Computed values

PBEsol + Kubo-Greenwood predicts that chemical (antisite) disorder in ruthenium aluminide (RuAl) (space group Pm-3m) (long-range order parameter 0.51, where 1 is ordered and 0 random, begun with parallel moments, atoms at rest, averaged over directions) (remark: not checked against measurements; relaxed without spin) has a single-spin-channel residual resistivity ρ_0 (spin parallel to the initial magnetisation) of 460 micro-ohm cm and a residual resistivity ρ_↓ of the spin channel antiparallel to the initial magnetic moments of 450 micro-ohm cm.
LDA + Kubo-Greenwood on PBEsol geometries predicts that randomly placed Mo atoms on Si sites in MoSi2 (space group I4/mmm) (12.2 per 100 lattice sites, or 18% of the Si sites, begun with parallel moments, atoms at rest, averaged over directions) (remark: the true value may be far higher, owing to localization; the host has few or slow carriers, so it may be off severalfold; run without spin, though such a defect may be magnetic; a cell changed shape, which a film might not allow; relaxed without spin) has a single-spin-channel residual resistivity ρ_0 (spin parallel to the initial magnetisation) of 630 micro-ohm cm and a residual resistivity ρ_↓ of the spin channel antiparallel to the initial magnetic moments of 630 micro-ohm cm.
LDA + Kubo-Greenwood on PBEsol geometries gives manganese atoms randomly occupying ruthenium lattice sites in ruthenium (Ru) (space group P63/mmc) (12.0 per 100 lattice sites, begun with parallel moments, atoms at rest, averaged over directions) (remark: the extrapolation to zero broadening is over 20% unsure; functionals differ widely on it) a single-spin-channel residual resistivity ρ_0 (spin parallel to the initial magnetisation) of 6.0 micro-ohm cm and a residual resistivity ρ_↓ of the spin channel antiparallel to the initial magnetic moments of 6.0 micro-ohm cm.
r2SCAN + Kubo-Greenwood on PBEsol geometries gives amorphous Ni60Al15C25 (melt-quenched, begun with parallel moments, atoms at rest) (remark: the same calculation in PBEsol missed its lab check on glasses; some light atoms bonded to each other; this functional tends to overestimate metals' moments; a learned potential made the glass) a ρ_res of the spin channel aligned with the starting moments alone of 380 micro-ohm cm and a ρ_0 of the antiparallel-spin channel alone, relative to the starting moments of 380 micro-ohm cm.
r2SCAN + Kubo-Greenwood on PBEsol geometries gives Co50Mo50 in the amorphous state (melt-quenched, begun with parallel moments, atoms at rest) (remark: the same calculation in PBEsol missed its lab check on glasses; this functional tends to overestimate metals' moments; a learned potential made the glass) a ρ_res of the spin channel aligned with the starting moments alone of 220 micro-ohm cm and a ρ_0 of the antiparallel-spin channel alone, relative to the starting moments of 260 micro-ohm cm.
PBEsol + Kubo-Greenwood gives Ni48Al12O40 in the amorphous state (melt-quenched, begun with parallel moments, atoms at rest) (remark: this method missed its lab check on glasses; the true value may be far higher, owing to localization; functionals differ widely on it; its elements have begun to separate, so it may depend on the cell's size; a learned potential made the glass) a ρ_res of the spin channel aligned with the starting moments alone of 1300 micro-ohm cm and a ρ_0 of the antiparallel-spin channel alone, relative to the starting moments of 630 micro-ohm cm.
PBEsol + Kubo-Greenwood predicts that randomly placed interstitial B atoms in Co (space group P63/mmc) (6.2 per 100 lattice sites, begun with parallel moments, atoms at rest, averaged over directions) (remark: not checked against measurements; functionals differ widely on it; many defects may have changed form on relaxing; not fully relaxed) has a single-spin-channel residual resistivity ρ_0 (spin parallel to the initial magnetisation) of 33 micro-ohm cm and a residual resistivity ρ_↓ of the spin channel antiparallel to the initial magnetic moments of 100 micro-ohm cm.
LDA + Kubo-Greenwood on PBEsol geometries gives Co50W50 in the amorphous state (melt-quenched, begun with parallel moments, atoms at rest) (remark: the same calculation in PBEsol missed its lab check on glasses; a learned potential made the glass) a ρ_res of the spin channel aligned with the starting moments alone of 240 micro-ohm cm and a ρ_0 of the antiparallel-spin channel alone, relative to the starting moments of 240 micro-ohm cm.